Calculated properties

LaYbH2O4 (space group Pm) (-2.4% equibiaxial strain in (100), other strain components zero) was studied in DFT (r2SCAN), where its lowest photon energy hν with α ≥ 10 μm⁻¹ equals 5.511 eV, its reflectance at 589 nm equals 10.42 %, its n at 589 nm equals 1.954, its 589 nm extinction coefficient equals 0.000, its n at 193 nm equals 2.545 and its 193 nm extinction coefficient equals 0.507.
CsGeBr3 (space group P4/mmm) was studied in DFT (r2SCAN) (remark: doubtful: the k-mesh, or the interpolation on it, may be too coarse), where its lowest photon energy hν with α ≥ 10 μm⁻¹ equals 1.698 eV, its reflectance at 589 nm equals 25.85 %, its n at 589 nm equals 2.859 and its 589 nm extinction coefficient equals 0.729.
Fr3KBrCl3 (space group Amm2) was studied in DD-r2SCANH, where its lowest photon energy hν with α ≥ 10 μm⁻¹ equals 8.044 eV, its reflectance at 589 nm equals 4.403 %, its n at 589 nm equals 1.531, its 589 nm extinction coefficient equals 0.000, its n at 193 nm equals 1.685 and its 193 nm extinction coefficient equals 0.000.
MgLa2ZrO6 (space group R-3) (+1.5% equibiaxial strain in (0001), other strain components zero) was studied in DFT (PBEsol), where its lowest photon energy hν with α ≥ 10 μm⁻¹ equals 4.597 eV, its reflectance at 589 nm equals 15.79 %, its n at 589 nm equals 2.318, its 589 nm extinction coefficient equals 0.000, its n at 193 nm equals 2.523 and its 193 nm extinction coefficient equals 1.087.
Within DFT (r2SCAN), Y2InGa2N5 (space group I4mm) (in the unit cell of Sc2InGa2N5) is found to have a lowest photon energy hν with α ≥ 10 μm⁻¹ of 3.065 eV, a reflectance at 589 nm of 24.02 %, a n at 589 nm of 2.914, a 589 nm extinction coefficient of 0.149, a n at 193 nm of 2.523 and a 193 nm extinction coefficient of 1.745.
Within DFT (r2SCAN), WTeO6 (space group P-3) is found to have a lowest photon energy hν with α ≥ 10 μm⁻¹ of 2.914 eV, a reflectance at 589 nm of 21.16 %, a n at 589 nm of 2.704, a 589 nm extinction coefficient of 0.001, a n at 193 nm of 1.263 and a 193 nm extinction coefficient of 0.973.
BaGeAs2O8 (space group C2/m) ((001) biaxial strain, ε = +0.8%) was studied in hybrid DFT (HSE06), where its lowest photon energy hν with α ≥ 10 μm⁻¹ equals 6.199 eV, its reflectance at 589 nm equals 7.445 %, its n at 589 nm equals 1.750, its 589 nm extinction coefficient equals 0.000, its n at 193 nm equals 2.113 and its 193 nm extinction coefficient equals 0.203.
Tl2ZnF4 (space group I4/mmm) (+2% equibiaxial strain in (001), other strain components zero) was studied in DFT (r2SCAN), where its lowest photon energy hν with α ≥ 10 μm⁻¹ equals 4.413 eV, its reflectance at 589 nm equals 9.641 %, its n at 589 nm equals 1.901, its 589 nm extinction coefficient equals 0.000, its n at 193 nm equals 1.911 and its 193 nm extinction coefficient equals 0.749.